Relaxed structures from a DFT study of the reaction O-H* + O-Al(OiPr)2* → (O)2Al(OiPr)* + iPrOH (later ligand exchange; following O-H* + Al(OiPr)3 → O-Al(OiPr)2* + iPrOH; the grafted Al is bonded to one O and two OH of the surface) on hydroxylated α-Al2O3(0001), with 15.3 bridging OH per nm²

They can include metastable forms, forms that only their symmetry keeps from distorting, and reference structures, such as a clean host or a free molecule. Many lattices were held, and may come from another functional. Learned potentials proposed many of the starting structures, and made any amorphous part.

A free molecule (1 Al, 9 C, 21 H and 3 O atoms), relaxed in r2SCAN+rVV10:
34
pbc="F F F"
Al -0.005 0.034 0.036
C 3.111 -1.235 -0.439
C 2.792 0.249 -0.504
C 3.192 0.969 0.773
O 1.412 0.449 -0.775
H 2.799 -1.733 -1.361
H 4.183 -1.401 -0.305
H 2.584 -1.694 0.404
H 3.336 0.694 -1.349
H 4.267 0.881 0.953
H 2.942 2.031 0.705
H 2.662 0.537 1.628
C -1.4 0.159 -3.044
C -1.86 1.02 -1.878
C -1.305 2.432 -1.958
O -1.501 0.412 -0.645
H -1.799 -0.854 -2.95
H -0.306 0.107 -3.06
H -1.737 0.575 -3.997
H -2.958 1.071 -1.889
H -1.635 2.932 -2.873
H -1.641 3.024 -1.103
H -0.21 2.402 -1.957
C -1.791 -0.077 2.92
C -0.947 -1.232 2.405
C -1.794 -2.289 1.717
O 0.063 -0.754 1.525
H -2.336 0.387 2.093
H -1.156 0.678 3.39
H -2.518 -0.423 3.66
H -0.42 -1.693 3.252
H -2.528 -2.712 2.408
H -2.333 -1.845 0.873
H -1.165 -3.101 1.345

A slab (50 Al, 6 C, 34 H and 86 O atoms), relaxed in r2SCAN+rVV10 with the first 35 atoms held:
176
Lattice="12.5758 0 0 -6.2879 10.891 0 0 0 25" pbc="T T F"
Al 0.001 0 6
Al 8.085 1.556 6
Al 3.594 3.112 6
Al -0.897 4.668 6
Al 7.187 6.224 6
Al 2.696 7.78 6
Al -1.796 9.335 6
O 11.002 0.59 6.137
O 1.299 1.069 6.137
O 3.871 1.453 6.137
O 6.511 2.146 6.137
O 9.383 2.625 6.137
O -0.621 3.009 6.137
O 2.019 3.702 6.137
O 4.892 4.181 6.137
O 7.464 4.565 6.137
O -2.472 5.258 6.137
O 0.401 5.737 6.137
O 2.972 6.121 6.137
O 5.612 6.814 6.137
O -4.091 7.293 6.137
O -1.519 7.677 6.137
O 1.121 8.369 6.137
O 3.994 8.848 6.137
O 6.565 9.233 6.137
O -3.37 9.925 6.137
O -0.498 10.404 6.137
O 2.074 10.789 6.137
Al 5.391 1.038 7.002
Al 0.899 2.594 7.002
Al 8.984 4.149 7.002
Al 4.492 5.705 7.002
Al 0.001 7.261 7.002
Al -4.491 8.817 7.002
Al 3.594 10.373 7.002
Al 2.696 0.52 7.278
Al 10.78 2.077 7.281
Al 6.287 3.63 7.278
Al 1.796 5.185 7.278
Al -2.692 6.742 7.279
Al 5.39 8.3 7.277
Al 0.897 9.854 7.278
O 4.277 0.063 8.277
O 6.789 0.557 8.274
O 9.599 0.932 8.279
O -0.218 1.624 8.279
O 2.295 2.113 8.272
O 5.106 2.486 8.272
O 7.866 3.182 8.285
O 10.378 3.672 8.279
O 0.613 4.043 8.274
O 3.377 4.737 8.274
O 5.89 5.232 8.275
O 8.696 5.598 8.281
O -1.115 6.289 8.279
O 1.397 6.78 8.273
O 4.21 7.159 8.277
O 6.968 7.847 8.281
O -3.094 8.338 8.276
O -0.282 8.71 8.273
O 2.485 9.402 8.281
O 4.991 9.894 8.281
O -4.773 10.267 8.275
Al 0.005 0.005 9.147
Al 3.591 3.109 9.149
Al 7.185 6.225 9.143
Al 2.692 7.776 9.139
Al 8.086 1.551 9.151
Al -0.896 4.666 9.156
Al -1.79 9.331 9.15
Al 5.381 1.032 9.603
Al 0.896 2.599 9.611
Al 8.977 4.152 9.611
Al 4.479 5.703 9.603
Al -0.001 7.255 9.611
Al -4.484 8.823 9.601
Al 3.592 10.374 9.611
O 4.712 4.075 10.434
O 1.308 8.269 10.445
O 8.363 0.122 10.465
O 11.184 0.476 10.47
O 1.108 0.963 10.459
O 3.868 1.678 10.453
O 6.694 2.024 10.454
O 9.191 2.522 10.466
O -0.626 3.233 10.464
O 2.202 3.592 10.452
O 7.441 4.797 10.478
O -2.294 5.148 10.466
O 0.214 5.627 10.465
O 2.972 6.354 10.456
O 5.784 6.704 10.479
O 8.297 7.187 10.456
O -1.52 7.902 10.458
O 3.817 8.737 10.482
O 6.571 9.463 10.451
O -3.183 9.815 10.462
O -0.682 10.297 10.46
Al 6.263 3.602 11.347
Al 2.699 0.52 11.388
Al 10.778 2.079 11.391
Al 1.808 5.175 11.428
Al -2.686 6.744 11.386
Al 5.418 8.314 11.351
Al 0.902 9.855 11.387
Al 12.554 0.03 11.717
Al 8.057 1.59 11.724
Al 3.56 3.14 11.717
Al -0.917 4.691 11.725
Al 7.178 6.262 11.705
Al 2.649 7.776 11.687
Al -1.814 9.361 11.718
O 6.942 0.446 12.599
O 9.595 1.109 12.572
O -0.432 1.54 12.627
O 2.434 1.988 12.582
O 5.114 2.702 12.56
O 7.635 3.141 12.594
O -2.056 3.56 12.601
H 8.399 3.745 12.614
O 0.604 4.215 12.592
O 3.184 4.654 12.567
O 8.693 5.769 12.565
O -1.327 6.214 12.624
O 1.538 6.674 12.585
H -0.559 6.814 12.649
O 6.773 7.782 12.604
O -2.947 8.226 12.594
H 7.526 8.401 12.631
O -0.271 8.887 12.559
O 2.296 9.3 12.618
O 5.148 9.755 12.608
H 3.025 9.945 12.623
O -4.775 10.43 12.564
O -2.221 10.879 12.621
H 4.809 0.617 12.661
H 0.319 2.161 12.663
O 5.986 5.21 12.676
O 4.234 7.29 12.658
H 2.791 1.765 13.446
H -1.671 3.294 13.441
H 6.428 4.783 13.435
H -2.571 7.947 13.434
H 4.192 7.899 13.411
H 5.598 9.481 13.415
H 7.294 0.191 13.456
H 9.77 1.362 13.479
H 5.225 3.058 13.462
H 0.791 4.525 13.481
H 8.86 6.01 13.477
H 1.895 6.525 13.491
H -0.106 9.113 13.475
H -4.596 10.702 13.465
Al 4.251 5.529 13.611
O 5.09 4.424 14.764
O 3.094 6.301 14.754
H 3.885 8.966 14.987
H 2.706 3.316 15.119
H 3.928 2.013 15.196
H 1.489 8.367 15.153
H 5.144 7.816 15.547
C 3.504 2.877 15.726
C 4.158 8.243 15.768
C 3.099 7.145 15.873
C 4.598 3.909 15.982
C 1.713 7.755 16.035
H 0.963 6.965 16.111
H 6.213 2.5 16.173
H 4.159 4.723 16.577
H 3.073 2.515 16.665
H 4.241 8.802 16.705
C 5.756 3.304 16.76
H 3.325 6.555 16.779
H 1.651 8.384 16.928
H 6.521 4.059 16.954
H 5.422 2.891 17.716

A slab (50 Al, 6 C, 34 H and 86 O atoms), relaxed in r2SCAN+rVV10 with the first 35 atoms held:
176
Lattice="12.5758 0 0 -6.2879 10.891 0 0 0 25" pbc="T T F"
Al 0.001 0 6
Al 8.085 1.556 6
Al 3.594 3.112 6
Al -0.897 4.668 6
Al 7.187 6.224 6
Al 2.696 7.78 6
Al -1.796 9.335 6
O 11.002 0.59 6.137
O 1.299 1.069 6.137
O 3.871 1.453 6.137
O 6.511 2.146 6.137
O 9.383 2.625 6.137
O -0.621 3.009 6.137
O 2.019 3.702 6.137
O 4.892 4.181 6.137
O 7.464 4.565 6.137
O -2.472 5.258 6.137
O 0.401 5.737 6.137
O 2.972 6.121 6.137
O 5.612 6.814 6.137
O -4.091 7.293 6.137
O -1.519 7.677 6.137
O 1.121 8.369 6.137
O 3.994 8.848 6.137
O 6.565 9.233 6.137
O -3.37 9.925 6.137
O -0.498 10.404 6.137
O 2.074 10.789 6.137
Al 5.391 1.038 7.002
Al 0.899 2.594 7.002
Al 8.984 4.149 7.002
Al 4.492 5.705 7.002
Al 0.001 7.261 7.002
Al -4.491 8.817 7.002
Al 3.594 10.373 7.002
Al 2.696 0.52 7.278
Al 10.78 2.076 7.28
Al 6.287 3.63 7.278
Al 1.796 5.185 7.278
Al -2.692 6.742 7.279
Al 5.39 8.3 7.276
Al 0.898 9.854 7.278
O 4.277 0.064 8.278
O 6.79 0.557 8.275
O 9.599 0.932 8.279
O -0.217 1.623 8.279
O 2.295 2.113 8.273
O 5.106 2.486 8.272
O 7.867 3.181 8.284
O 10.379 3.672 8.278
O 0.613 4.043 8.275
O 3.377 4.736 8.274
O 5.89 5.232 8.274
O 8.697 5.599 8.28
O -1.114 6.289 8.28
O 1.398 6.781 8.273
O 4.21 7.158 8.276
O 6.969 7.847 8.28
O -3.093 8.338 8.277
O -0.282 8.71 8.274
O 2.485 9.402 8.28
O 4.992 9.894 8.281
O -4.772 10.267 8.275
Al 0.005 0.005 9.147
Al 3.591 3.109 9.15
Al 7.186 6.225 9.14
Al 2.693 7.775 9.138
Al 8.086 1.552 9.152
Al -0.895 4.667 9.156
Al -1.789 9.332 9.151
Al 5.382 1.033 9.604
Al 0.897 2.599 9.611
Al 8.978 4.152 9.61
Al 4.48 5.703 9.601
Al -0.001 7.254 9.611
Al -4.482 8.823 9.601
Al 3.591 10.374 9.611
O 4.712 4.074 10.432
O 1.308 8.269 10.444
O 8.364 0.122 10.465
O 11.185 0.476 10.47
O 1.11 0.964 10.461
O 3.869 1.677 10.455
O 6.694 2.026 10.456
O 9.191 2.522 10.465
O -0.625 3.232 10.463
O 2.203 3.59 10.454
O 7.443 4.797 10.472
O -2.292 5.147 10.466
O 0.215 5.626 10.464
O 2.973 6.354 10.456
O 5.786 6.707 10.473
O 8.299 7.187 10.455
O -1.519 7.902 10.458
O 3.817 8.737 10.481
O 6.573 9.464 10.451
O -3.182 9.815 10.463
O -0.682 10.297 10.462
Al 6.265 3.608 11.348
Al 5.42 8.315 11.348
Al 2.7 0.52 11.386
Al 10.777 2.079 11.39
Al 1.809 5.174 11.428
Al -2.685 6.742 11.387
Al 0.902 9.855 11.388
Al 12.555 0.031 11.717
Al 8.056 1.591 11.726
Al 3.562 3.14 11.719
Al -0.915 4.69 11.725
Al 7.18 6.262 11.7
Al 2.648 7.776 11.685
Al -1.813 9.359 11.72
O 6.945 0.443 12.603
O 9.595 1.108 12.571
O -0.432 1.54 12.628
O 2.444 1.986 12.597
O 5.116 2.701 12.561
O 7.636 3.14 12.594
O -2.055 3.559 12.6
H 8.399 3.745 12.617
O 0.607 4.209 12.587
O 3.186 4.653 12.568
O 8.692 5.768 12.564
O -1.325 6.213 12.624
O 1.537 6.672 12.581
H -0.557 6.812 12.649
O 6.773 7.78 12.603
O -2.946 8.225 12.596
H 7.527 8.397 12.633
O -0.27 8.886 12.561
O 2.297 9.299 12.618
O 5.15 9.754 12.608
H 3.026 9.945 12.623
O -4.774 10.431 12.564
O -2.219 10.877 12.623
H 4.815 0.611 12.663
H 0.316 2.164 12.666
O 5.985 5.205 12.651
O 4.235 7.293 12.656
H 2.836 1.729 13.436
H -1.672 3.293 13.441
H 6.412 4.796 13.429
H -2.57 7.944 13.434
H 4.191 7.905 13.406
H 5.601 9.478 13.413
H 7.3 0.183 13.457
H 9.773 1.36 13.478
H 5.236 3.048 13.462
H 0.81 4.5 13.478
H 8.852 6.008 13.477
H 1.889 6.529 13.491
H -0.104 9.11 13.478
H -4.6 10.703 13.466
Al 4.25 5.542 13.603
O 3.076 6.302 14.736
O 5.133 4.491 14.764
H 3.921 8.935 15.03
H 1.517 8.377 15.22
H 4.051 2.105 15.305
H 5.169 7.749 15.533
H 5.758 2.144 15.774
C 4.196 8.187 15.787
C 3.117 7.108 15.881
C 4.758 2.504 16.039
C 4.738 4.028 16.035
C 1.745 7.741 16.083
H 3.711 4.365 16.247
H 0.98 6.964 16.155
H 4.31 8.72 16.736
H 3.346 6.484 16.764
H 6.697 4.258 16.899
H 4.49 2.101 17.02
H 1.711 8.351 16.991
C 5.673 4.593 17.096
H 5.662 5.686 17.07
H 5.387 4.268 18.101

A slab (50 Al, 6 C, 34 H and 86 O atoms), relaxed in r2SCAN+rVV10 with the first 35 atoms held:
176
Lattice="12.5758 0 0 -6.2879 10.891 0 0 0 25" pbc="T T F"
Al 0.001 0 6
Al 8.085 1.556 6
Al 3.594 3.112 6
Al -0.897 4.668 6
Al 7.187 6.224 6
Al 2.696 7.78 6
Al -1.796 9.335 6
O 11.002 0.59 6.137
O 1.299 1.069 6.137
O 3.871 1.453 6.137
O 6.511 2.146 6.137
O 9.383 2.625 6.137
O -0.621 3.009 6.137
O 2.019 3.702 6.137
O 4.892 4.181 6.137
O 7.464 4.565 6.137
O -2.472 5.258 6.137
O 0.401 5.737 6.137
O 2.972 6.121 6.137
O 5.612 6.814 6.137
O -4.091 7.293 6.137
O -1.519 7.677 6.137
O 1.121 8.369 6.137
O 3.994 8.848 6.137
O 6.565 9.233 6.137
O -3.37 9.925 6.137
O -0.498 10.404 6.137
O 2.074 10.789 6.137
Al 5.391 1.038 7.002
Al 0.899 2.594 7.002
Al 8.984 4.149 7.002
Al 4.492 5.705 7.002
Al 0.001 7.261 7.002
Al -4.491 8.817 7.002
Al 3.594 10.373 7.002
Al 2.696 0.52 7.278
Al 10.78 2.076 7.28
Al 6.287 3.63 7.277
Al 1.797 5.185 7.278
Al -2.692 6.742 7.28
Al 5.39 8.3 7.276
Al 0.898 9.854 7.278
O 4.278 0.063 8.277
O 6.79 0.557 8.274
O 9.599 0.932 8.278
O -0.217 1.623 8.278
O 2.295 2.114 8.272
O 5.106 2.486 8.272
O 7.867 3.181 8.284
O 10.379 3.672 8.278
O 0.613 4.043 8.274
O 3.377 4.737 8.274
O 5.89 5.232 8.274
O 8.697 5.599 8.281
O -1.114 6.289 8.28
O 1.398 6.781 8.273
O 4.211 7.158 8.277
O 6.969 7.847 8.28
O -3.093 8.338 8.277
O -0.281 8.71 8.274
O 2.485 9.402 8.281
O 4.992 9.894 8.28
O -4.772 10.267 8.274
Al 0.005 0.005 9.147
Al 3.591 3.109 9.149
Al 7.185 6.225 9.143
Al 2.693 7.775 9.139
Al 8.086 1.552 9.151
Al -0.895 4.667 9.155
Al -1.788 9.331 9.152
Al 5.382 1.032 9.603
Al 0.897 2.599 9.611
Al 8.978 4.153 9.61
Al 4.48 5.704 9.601
Al 0 7.255 9.611
Al -4.482 8.824 9.601
Al 3.591 10.374 9.611
O 4.712 4.077 10.433
O 1.308 8.268 10.446
O 8.364 0.122 10.465
O 11.185 0.477 10.47
O 1.11 0.964 10.459
O 3.869 1.678 10.453
O 6.694 2.025 10.453
O 9.191 2.522 10.465
O -0.625 3.233 10.464
O 2.203 3.592 10.453
O 7.442 4.798 10.475
O -2.292 5.147 10.466
O 0.216 5.627 10.465
O 2.973 6.354 10.456
O 5.787 6.706 10.476
O 8.299 7.188 10.457
O -1.518 7.902 10.459
O 3.817 8.738 10.481
O 6.573 9.464 10.45
O -3.182 9.815 10.464
O -0.681 10.297 10.46
Al 6.265 3.604 11.345
Al 5.419 8.315 11.349
Al 2.7 0.522 11.387
Al 10.778 2.078 11.39
Al 1.81 5.174 11.428
Al -2.684 6.743 11.387
Al 0.903 9.855 11.388
Al 12.556 0.031 11.717
Al 8.057 1.592 11.724
Al 3.561 3.14 11.718
Al -0.916 4.69 11.724
Al 7.181 6.264 11.704
Al 2.651 7.777 11.687
Al -1.814 9.361 11.72
O 6.943 0.446 12.599
O 9.595 1.108 12.571
O -0.431 1.54 12.628
O 2.438 1.988 12.584
O 5.116 2.703 12.558
O 7.636 3.141 12.593
O -2.055 3.559 12.6
H 8.401 3.745 12.614
O 0.605 4.213 12.59
O 3.185 4.655 12.571
O 8.694 5.769 12.564
O -1.325 6.213 12.623
O 1.541 6.674 12.588
H -0.558 6.814 12.648
O 6.774 7.783 12.604
O -2.941 8.224 12.601
H 7.527 8.402 12.635
O -0.27 8.887 12.561
O 2.297 9.301 12.617
O 5.15 9.756 12.606
H 3.025 9.948 12.622
O -4.774 10.43 12.564
O -2.219 10.88 12.622
H 4.813 0.618 12.659
H 0.318 2.163 12.664
O 5.989 5.211 12.671
O 4.237 7.291 12.652
H 2.804 1.756 13.443
H -1.671 3.292 13.44
H 6.43 4.783 13.43
H -2.552 7.94 13.433
H 4.2 7.897 13.406
H 5.599 9.481 13.413
H 7.294 0.193 13.457
H 9.77 1.362 13.478
H 5.229 3.06 13.46
H 0.792 4.522 13.479
H 8.858 6.011 13.477
H 1.898 6.525 13.492
H -0.109 9.12 13.476
H -4.597 10.706 13.465
Al 4.26 5.531 13.609
O 5.106 4.423 14.755
O 3.12 6.309 14.762
H 3.899 8.979 14.947
H 2.752 3.262 15.125
H 4.004 1.99 15.208
H 1.512 8.366 15.166
H 5.179 7.848 15.498
C 3.561 2.847 15.733
C 4.193 8.269 15.732
C 3.144 7.165 15.871
C 4.628 3.91 15.978
C 1.758 7.772 16.054
H 6.276 2.542 16.192
H 1.01 6.982 16.162
H 4.166 4.72 16.562
H 3.139 2.483 16.675
H 4.288 8.842 16.659
C 5.801 3.347 16.764
H 3.393 6.587 16.78
H 6.549 4.124 16.94
H 1.714 8.419 16.935
H 5.48 2.945 17.73

A slab (50 Al, 6 C, 34 H and 86 O atoms), relaxed in r2SCAN+rVV10 with the first 35 atoms held:
176
Lattice="12.5758 0 0 -6.2879 10.891 0 0 0 25" pbc="T T F"
Al 0.001 0 6
Al 8.085 1.556 6
Al 3.594 3.112 6
Al -0.897 4.668 6
Al 7.187 6.224 6
Al 2.696 7.78 6
Al -1.796 9.335 6
O 11.002 0.59 6.137
O 1.299 1.069 6.137
O 3.871 1.453 6.137
O 6.511 2.146 6.137
O 9.383 2.625 6.137
O -0.621 3.009 6.137
O 2.019 3.702 6.137
O 4.892 4.181 6.137
O 7.464 4.565 6.137
O -2.472 5.258 6.137
O 0.401 5.737 6.137
O 2.972 6.121 6.137
O 5.612 6.814 6.137
O -4.091 7.293 6.137
O -1.519 7.677 6.137
O 1.121 8.369 6.137
O 3.994 8.848 6.137
O 6.565 9.233 6.137
O -3.37 9.925 6.137
O -0.498 10.404 6.137
O 2.074 10.789 6.137
Al 5.391 1.038 7.002
Al 0.899 2.594 7.002
Al 8.984 4.149 7.002
Al 4.492 5.705 7.002
Al 0.001 7.261 7.002
Al -4.491 8.817 7.002
Al 3.594 10.373 7.002
Al 2.696 0.52 7.277
Al 10.781 2.077 7.28
Al 6.287 3.63 7.277
Al 1.796 5.185 7.278
Al -2.692 6.742 7.279
Al 5.39 8.3 7.277
Al 0.898 9.854 7.277
O 4.277 0.063 8.277
O 6.79 0.556 8.274
O 9.599 0.933 8.278
O -0.217 1.624 8.278
O 2.295 2.115 8.273
O 5.107 2.486 8.272
O 7.866 3.182 8.285
O 10.379 3.672 8.28
O 0.614 4.044 8.276
O 3.378 4.736 8.275
O 5.891 5.231 8.276
O 8.696 5.598 8.283
O -1.114 6.289 8.281
O 1.398 6.781 8.273
O 4.21 7.157 8.278
O 6.969 7.847 8.281
O -3.093 8.337 8.277
O -0.282 8.709 8.274
O 2.484 9.402 8.279
O 4.992 9.895 8.279
O -4.772 10.267 8.274
Al 0.004 0.006 9.148
Al 8.087 1.551 9.15
Al 3.592 3.109 9.149
Al 7.184 6.225 9.145
Al 2.693 7.777 9.139
Al -0.894 4.666 9.156
Al -1.79 9.33 9.15
Al 5.381 1.03 9.601
Al 0.898 2.6 9.611
Al 8.978 4.153 9.611
Al 4.479 5.705 9.603
Al 0.001 7.254 9.612
Al -4.484 8.824 9.602
Al 3.593 10.374 9.61
O 3.869 1.677 10.45
O 4.713 4.078 10.437
O 1.309 8.266 10.448
O 8.366 0.122 10.464
O 11.185 0.479 10.467
O 1.11 0.963 10.457
O 6.697 2.021 10.451
O 9.192 2.523 10.466
O -0.623 3.235 10.465
O 2.204 3.593 10.456
O 7.441 4.797 10.483
O -2.292 5.148 10.468
O 0.218 5.629 10.472
O 2.969 6.351 10.457
O 5.787 6.701 10.48
O 8.298 7.188 10.457
O -1.518 7.902 10.459
O 3.816 8.737 10.472
O 6.57 9.463 10.45
O -3.182 9.813 10.462
O -0.68 10.297 10.46
Al 6.266 3.594 11.338
Al 2.699 0.52 11.384
Al 10.78 2.079 11.39
Al 1.814 5.175 11.436
Al -2.685 6.744 11.387
Al 5.414 8.314 11.355
Al 0.906 9.854 11.387
Al 12.555 0.029 11.717
Al 8.06 1.589 11.723
Al 3.562 3.138 11.718
Al -0.914 4.692 11.725
Al 7.179 6.267 11.709
Al 2.657 7.777 11.686
Al -1.811 9.361 11.718
O 5.12 2.7 12.549
O 6.947 0.444 12.601
O 9.596 1.113 12.574
O -0.429 1.54 12.627
O 2.436 1.984 12.578
O 7.637 3.142 12.592
O -2.053 3.56 12.601
H 8.403 3.743 12.61
O 0.606 4.216 12.593
O 3.187 4.652 12.581
O 8.694 5.773 12.568
O -1.325 6.215 12.625
O 1.551 6.677 12.603
H -0.562 6.82 12.648
O 4.241 7.287 12.624
O 6.772 7.787 12.606
O -2.939 8.226 12.601
H 7.52 8.412 12.636
O -0.269 8.886 12.562
O 2.298 9.301 12.616
O 5.138 9.763 12.593
H 3.033 9.94 12.622
O -4.773 10.428 12.562
O -2.218 10.88 12.619
H 4.812 0.619 12.654
H 0.323 2.159 12.66
O 6 5.215 12.709
H 7.315 0.185 13.45
H 2.8 1.75 13.436
H -1.665 3.292 13.439
H 6.466 4.757 13.434
H -2.548 7.945 13.433
H 4.188 7.852 13.407
H 5.54 9.502 13.427
H 9.769 1.376 13.478
H 5.227 3.047 13.46
H 0.787 4.522 13.485
H 8.857 6.038 13.475
H 1.899 6.552 13.508
H -0.104 9.132 13.473
H -4.594 10.696 13.464
Al 4.294 5.491 13.617
O 5.071 4.313 14.754
O 3.278 6.373 14.794
H 3.762 9.033 15.033
H 4.031 1.837 15.13
H 2.733 3.067 15.067
H 5.296 8.12 15.224
C 3.553 2.666 15.671
C 4.333 8.365 15.692
C 4.574 3.763 15.954
C 3.534 7.091 15.971
H 1.603 8.035 15.968
H 6.276 2.468 16.194
H 4.059 4.542 16.536
H 3.136 2.266 16.6
C 2.207 7.413 16.64
H 4.55 8.909 16.616
H 4.136 6.478 16.665
C 5.743 3.233 16.77
H 1.654 6.491 16.838
H 6.447 4.038 16.997
H 2.347 7.949 17.583
H 5.406 2.789 17.711

A slab (50 Al, 6 C, 34 H and 86 O atoms), relaxed in r2SCAN+rVV10 with the first 35 atoms held:
176
Lattice="12.5758 0 0 -6.2879 10.891 0 0 0 25" pbc="T T F"
Al 0.001 0 6
Al 8.085 1.556 6
Al 3.594 3.112 6
Al -0.897 4.668 6
Al 7.187 6.224 6
Al 2.696 7.78 6
Al -1.796 9.335 6
O 11.002 0.59 6.137
O 1.299 1.069 6.137
O 3.871 1.453 6.137
O 6.511 2.146 6.137
O 9.383 2.625 6.137
O -0.621 3.009 6.137
O 2.019 3.702 6.137
O 4.892 4.181 6.137
O 7.464 4.565 6.137
O -2.472 5.258 6.137
O 0.401 5.737 6.137
O 2.972 6.121 6.137
O 5.612 6.814 6.137
O -4.091 7.293 6.137
O -1.519 7.677 6.137
O 1.121 8.369 6.137
O 3.994 8.848 6.137
O 6.565 9.233 6.137
O -3.37 9.925 6.137
O -0.498 10.404 6.137
O 2.074 10.789 6.137
Al 5.391 1.038 7.002
Al 0.899 2.594 7.002
Al 8.984 4.149 7.002
Al 4.492 5.705 7.002
Al 0.001 7.261 7.002
Al -4.491 8.817 7.002
Al 3.594 10.373 7.002
Al 2.695 0.519 7.28
Al 10.782 2.075 7.28
Al 6.288 3.63 7.275
Al 1.797 5.187 7.278
Al -2.692 6.744 7.279
Al 5.389 8.301 7.278
Al 0.898 9.853 7.277
O 4.275 0.066 8.28
O 6.788 0.558 8.275
O 9.6 0.935 8.278
O -0.215 1.622 8.282
O 2.297 2.113 8.277
O 5.107 2.488 8.278
O 7.868 3.181 8.285
O 10.381 3.672 8.28
O 0.617 4.042 8.277
O 3.381 4.731 8.276
O 5.891 5.227 8.275
O 8.698 5.597 8.28
O -1.114 6.289 8.279
O 1.396 6.784 8.269
O 4.21 7.155 8.276
O 6.968 7.847 8.28
O -3.096 8.339 8.275
O -0.284 8.712 8.273
O 2.481 9.407 8.272
O 4.993 9.897 8.276
O -4.775 10.267 8.281
Al 8.089 1.55 9.148
Al 7.183 6.226 9.134
Al 2.691 7.784 9.143
Al 3.591 3.108 9.153
Al -0.89 4.668 9.152
Al -1.795 9.328 9.151
Al -6.287 10.89 9.16
Al 5.38 1.03 9.601
Al 0.898 2.593 9.612
Al 8.988 4.15 9.605
Al 4.479 5.713 9.597
Al 0.008 7.261 9.61
Al -4.497 8.829 9.61
Al 3.596 10.374 9.608
O 6.7 2.024 10.449
O 2.951 6.343 10.434
O 8.314 7.188 10.448
O 1.315 8.274 10.444
O 3.81 8.744 10.449
O 8.364 0.127 10.464
O 11.186 0.48 10.47
O 1.113 0.963 10.47
O 3.873 1.685 10.462
O 9.194 2.524 10.47
O -0.621 3.233 10.465
O 2.207 3.59 10.464
O 4.72 4.084 10.455
O 7.458 4.795 10.477
O -2.289 5.145 10.466
O 0.215 5.626 10.462
O 5.801 6.691 10.476
O -1.517 7.901 10.455
O 6.559 9.455 10.468
O -3.183 9.813 10.467
O -0.685 10.297 10.46
Al 6.292 3.599 11.317
Al 2.7 0.521 11.39
Al 10.787 2.074 11.391
Al 1.808 5.185 11.414
Al -2.674 6.743 11.38
Al 5.368 8.293 11.426
Al 0.898 9.854 11.374
Al 12.555 0.01 11.734
Al 8.068 1.581 11.722
Al 3.557 3.152 11.73
Al -0.913 4.687 11.719
Al 7.211 6.288 11.681
Al 2.714 7.789 11.698
Al -1.812 9.356 11.724
O 5.129 2.714 12.545
O 6.923 0.461 12.588
H 4.845 0.582 12.634
O 9.597 1.116 12.58
O -0.425 1.538 12.63
O 2.457 1.997 12.614
O 7.64 3.136 12.601
O -2.046 3.559 12.605
H 8.414 3.731 12.617
O 0.62 4.22 12.577
O 3.198 4.687 12.576
O 8.701 5.768 12.57
O -1.316 6.214 12.616
O 1.534 6.703 12.557
H -0.564 6.833 12.608
O 4.216 7.345 12.581
O 6.782 7.774 12.607
O -2.933 8.217 12.603
H 7.513 8.416 12.646
O -0.265 8.896 12.557
O 2.298 9.337 12.592
O 5.117 9.784 12.592
H 3.07 9.936 12.615
O -4.761 10.433 12.568
O -2.214 10.88 12.62
H 0.33 2.153 12.657
O 6.043 5.185 12.687
Al 4.378 5.765 13.25
H 2.847 1.704 13.443
H -1.655 3.285 13.44
H 6.528 4.799 13.433
H -2.541 7.941 13.437
H 7.22 0.186 13.459
H 9.77 1.378 13.485
H 5.34 2.818 13.473
H 0.803 4.466 13.485
H 8.852 6.074 13.466
H 1.565 6.7 13.52
H -0.084 8.972 13.499
H 5.361 9.433 13.453
H -4.604 10.668 13.484
H 1.859 8.791 14.102
H 2.735 3.61 14.818
O 1.435 8.387 14.903
O 4.578 5.55 14.953
H 3.726 9.899 15.049
H 4.04 8.185 15.395
H 2.685 5.929 15.695
H 7.864 0.084 15.772
C 3.116 3.832 15.819
C 3.586 9.1 15.787
C 3.565 5.288 15.899
H 3.97 3.174 16.022
C 2.104 8.9 16.061
C 1.435 10.186 16.522
H 2.334 3.613 16.553
H 4.112 9.391 16.702
H 0.363 10.032 16.663
H 1.98 8.135 16.838
C 4.084 5.63 17.286
H 4.406 6.673 17.325
H 4.947 4.999 17.52
H 1.863 10.542 17.463
H 3.316 5.468 18.048
